Simulation summary

* a free-standing (010) film of 5 cation layers cut from polar orthorhombic (Pca21) Hf0.5Zr0.5O2, polar axis c, Hf and Zr in alternate planes, bare: r²SCAN+rVV10 (remark: not checked against measurements) specific surface energy (mean of both faces) 2.31 J m-2, energy with respect to the bulk monoclinic (P21/c) phase 804.0 meV per cation, bulk energy of the parent phase with respect to monoclinic P21/c bulk 38.7 meV per cation, magnitude of the vacuum-level offset between the two faces 0.32 eV
* slab model of the monoclinic HfO2 (-101) surface (P21/c, free-standing, 8 cation layers), each surface carrying 3 added HF per 35 Å²: r²SCAN+rVV10 (remark: not checked against measurements) specific surface energy (mean of both faces, relative to the crystal and free HF at 0 K) -0.96 J m-2, formation energy relative to monoclinic P21/c bulk and gas-phase HF at 0 K -260.8 meV per cation, average adsorption energy E_ads per HF molecule, referenced to the clean slab (negative if favourable) -2.031 eV
* slab model of the monoclinic ZrO2 (111) surface (P21/c, free-standing, 4 cation layers), unpassivated: LDA on r²SCAN+rVV10 geometries (remark: not checked against measurements) specific surface energy (mean of both faces) 1.52 J m-2, energy with respect to the bulk monoclinic (P21/c) phase 587.9 meV per cation, magnitude of the vacuum-level offset between the two faces 0.00 eV